Calculated properties

| Compound | Space group | Case | Theory | Remark | Result |
|---|---|---|---|---|---|
| cubic YU3Bi4 | Pm-3m, #221 | - | r2SCAN meta-GGA | - | mean density of states in a window of roughly ±0.4 eV centred on EF 0.854 states/eV per atom; spin polarization near EF 86.70 %; maximum local spin moment 2.755 μB; excess enthalpy over a mechanical mixture of Fm-3m UBi and Fm-3m YBi 6.615 meV per atom |
| rhombohedral NiSnF6 | R-3, #148 | In replacing Sn, 1 in 4 | r2SCAN meta-GGA | - | a 5.075 Å; unit cell dimension c 13.81 Å; average nearest-neighbor distance at the 6-coordinate dopant site 2.077 Å; per-atom volume change ΔV/V0 -0.230 % |
| tetragonal RuAl2 | I4/mmm, #139 | Nb replacing Al, 1 in 18 | HSE06 hybrid DFT | - | calculated E_LUMO − E_HOMO 0.000 eV |
| rhombohedral Zr2GaC | R3m, #160 | - | HSE06 hybrid DFT | - | mean density of states in a window of roughly ±0.4 eV centred on EF 0.275 states/eV per atom |
| Hf3Se2 | I4/mmm | sheet, 2 layers | HSE06+D3(BJ) | doubtful | E_vac − EF 3.87 eV |
| rhombohedral Ni2InTaO6 | R3, #146 | - | MS-PBEl | - | maximum local spin moment 1.614 μB |
| monoclinic MgCd3Hg2S6 | Cm, #8 | Au replacing Hg (site 1 of 2), 1 in 6 | DFT-LDA | doubtful: the moment doesn't fit the electron count, so bands are partly filled on this k-mesh | net magnetic moment of the simulation cell (spin only) 0.611 μB; maximum local spin moment 0.127 μB |
| HfZr3Sb2P2 | P3m1 | (11-20) surface, 9.5 Å film | AM05 | - | E_vac − EF 3.71 eV |
| Mg2Cd4SeTe5 | Pmm2 | neutral Te vacancy (site 4 of 5), 24-atom cell, from the pure elements | DFT-LDA | doubtful: it includes the strain energy of another functional's geometry | E_f 3.25 eV |
| orthorhombic SiSe | Cmc21, #36 | two-dimensional crystal, 2 layers | HSE06+D3 | doubtful | energy of cleavage 0.19 J m⁻² |
| monoclinic InAlTe3(010) slab | P21/c, #14 | 8.1 Å film | HSE06 hybrid DFT | - | calculated smallest valence-to-conduction band gap at the same k-point 1.970 eV |
| Y2IrGe | - | (010) film, about 8 Å thick (on the ordered crystal's own axes), with Co for the outermost Ir | GGA-PBEsol | - | average nearest-neighbor distance 2.602 Å; thickness between the outermost atoms 6.312 Å; distance from a substituent to the closest unsubstituted atom of the slab 2.311 Å |
| orthorhombic RbUCuS3 | Cmcm, #63 | Pb replacing Cu, 1 in 6 | GGA-PBEsol | - | mean density of states in a window of roughly ±0.4 eV centred on EF 1.002 states/eV per atom; spin polarization near EF 88.71 %; net magnetic moment of the simulation cell (spin only) 13 μB; maximum local spin moment 1.863 μB |
| monoclinic MgCdSSe | Pm, #6 | - | r2SCAN+SOC | doubtful: it includes the strain energy of another functional's geometry | enthalpy of formation -1.17 eV atom⁻¹ |
| HfPtSi | Pnma | Cu substituting for Si, 1 in 8 | GGA-PBEsol | - | ΔE_sub 1.89 eV |
| tetragonal Mg2AuSn(110) slab | P4/mmm, #123 | 11.5 Å film | GGA-PBEsol | - | surface energy 0.80 J m⁻² |
| PbCd2STe2 | P3m1 | (11-20) surface, 11.7 Å film | sX-LDA | - | electron affinity (EA) 3.62 eV |
| VSe2 | - | two-dimensional crystal | GGA-PBEsol | - | valence band maximum below the vacuum level 5.54 eV |
| trigonal Al3N2As | P3m1, #156 | neutral vacant N site (site 1 of 4), 48-atom cell, from the pure elements | MS-B86bl | doubtful: it includes the strain energy of another functional's geometry | E_f 2.85 eV |
| trigonal ScNi2P2 | P-3m1, #164 | neutral vacant Ni site, 30-atom cell | HSE12s | - | mean density of states in a window of roughly ±0.4 eV centred on EF 0.551 states/eV per atom |
| ZrMo2ReS8 | Pmm2 | Fe substituting for Mo (site 2 of 2), 1 in 4 | BEEF-vdW | - | mean density of states in a window of roughly ±0.4 eV centred on EF 0.386 states/eV per atom |
| monoclinic Ga4SiO8(001) slab | C2/m, #12 | 15.1 Å film | HSEsol | - | calculated smallest valence-to-conduction band gap at the same k-point 2.852 eV |
| CaIrO3-type MgGeO3 | - | C replacing O (4-fold site), 1 in 30 | HSE06 hybrid DFT | - | a 2.811 Å; lattice constant b 9.357 Å; unit cell dimension c 6.977 Å; average nearest-neighbor distance at the 4-coordinate dopant site 2.103 Å; per-atom volume change ΔV/V0 1.198 % |
| monoclinic Sn2Ge6Se7Te | Pm, #6 | neutral vacant Ge site (site 3 of 6), 32-atom cell, from the pure elements | r2SCAN+rVV10+SOC | doubtful: it includes the strain energy of another functional's geometry | E_f 1.87 eV |